{"compound": "Al5P2AsSb2", "space_group": "R3m", "system": "(0001) in-plane biaxial strain of -1%", "method": "DFT-r2SCAN", "strain energy per atom [meV/atom]": 2.389, "average in-plane stress (tensile positive) [GPa]": -1.592}
{"compound": "RuAl2", "space_group": "I4/mmm", "system": "-2.25% axial strain in the [110] direction", "method": "DFT (LDA)", "strain energy per atom [meV/atom]": 7.028, "axial stress under uniaxial loading (tensile positive) [GPa]": -7.422}
{"compound": "Cd5ZnSSe5", "space_group": "R3", "system": "under biaxial strain of +1% in the (0001) plane, other dimensions fixed", "method": "Stillinger-Weber (force field)", "strain energy per atom [meV/atom]": 2.233, "average in-plane stress (tensile positive) [GPa]": 1.341}
{"compound": "Li2TlGaTe4", "space_group": "I-4", "system": "-1% axial strain in the [001] direction", "method": "PBEsol+D3", "strain energy per atom [meV/atom]": 0.188, "axial stress under uniaxial loading (tensile positive) [GPa]": -0.201}